Simulation summary

| Formula | Symmetry | Case | Theory | Remark | Result |
|---|---|---|---|---|---|
| PdWP$_{2}$ | P6$_{3}$/mmc | P-site Se, 1/16 substitution | r2SCAN meta-GGA | - | cell length a 3.414 Å; length of lattice vector c 12.11 Å; average nearest-neighbor distance at the 6-coordinate dopant site 2.659 Å; volume change per atom 1.100 % |
| delta-AuSn | - | Au-site Pb, 1/16 substitution | r2SCAN meta-GGA | - | cell length a 4.399 Å; length of lattice vector c 5.635 Å; average nearest-neighbor distance at the 8-coordinate dopant site 3.032 Å; volume change per atom 2.545 % |
| Sc6Ru5Fe | C2/m | Ni substituting for Ru (site 1 of 3), 1 in 10 | r2SCAN meta-GGA | doubtful: the cells may be in different spin or electronic states, so their differences needn't come from the stated change | cell length a 7.895 Å; cell length b 13.45 Å; length of lattice vector c 4.522 Å |
| Bi$_{2}$OS$_{2}$ | Ibam | Bi-site Mg, 1/12 substitution | DFT (PBEsol) | - | cell length a 6.775 Å; cell length b 10.79 Å; length of lattice vector c 5.649 Å; average nearest-neighbor distance at the 2-coordinate dopant site 2.048 Å; volume change per atom -2.760 % |
| Cu$_{2}$HgSnS$_{4}$ | Pmn2$_{1}$ | S-site As (site 3 of 3), dopant: As, 6.25% | r2SCAN meta-GGA | - | cell length a 7.897 Å; cell length b 6.734 Å; length of lattice vector c 6.470 Å; average nearest-neighbor distance at the 4-coordinate dopant site 2.445 Å; volume change per atom 0.811 % |
| Fe2Co3Ge | P-3m1 | - | r2SCAN meta-GGA | - | cell length a 4.025 Å; length of lattice vector c 9.889 Å; mass density 8.643 g/cm^3; mean nearest-neighbour distance 2.453 Å; min. internuclear distance 2.439 Å |
| HgZn$_{2}$S$_{3}$ | Cm | S-site As (next to 2 Hg and 2 Zn), 1/15 substitution | r2SCAN meta-GGA | - | cell length a 6.854 Å; cell length b 11.88 Å; length of lattice vector c 3.858 Å; average nearest-neighbor distance at the 4-coordinate dopant site 2.486 Å; volume change per atom 0.744 % |
| Mg$_{2}$Rh$_{5}$CoB$_{2}$ | P4/mbm | Mg-site Cu, 1/8 substitution | r2SCAN meta-GGA | - | cell length a 9.303 Å; length of lattice vector c 2.891 Å; average nearest-neighbor distance at the 15-coordinate dopant site 2.803 Å; volume change per atom -0.592 % |
| Ni$_{3}$InSnS$_{2}$ | R$\bar{3}$m | - | r2SCAN meta-GGA | - | cell length a 5.397 Å; length of lattice vector c 13.33 Å |
| La$_{2}$BiTe | I4$_{1}$/amd | - | r2SCAN meta-GGA | - | cell length a 6.578 Å; length of lattice vector c 13.16 Å |
| Nb$_{4}$AlC$_{3}$ MAX phase | - | Al-site Sn, dopant: Sn, 12.5% | r2SCAN meta-GGA | - | cell length a 3.147 Å; length of lattice vector c 24.34 Å; average nearest-neighbor distance at the 12-coordinate dopant site 3.045 Å; volume change per atom 0.551 % |
| BaLaAl$_{2}$O$_{6}$ | Fm$\bar{3}$m | La-site K, 1/4 substitution | r2SCAN meta-GGA | - | cell length a 7.709 Å; average nearest-neighbor distance at the 12-coordinate dopant site 2.819 Å; volume change per atom 0.560 % |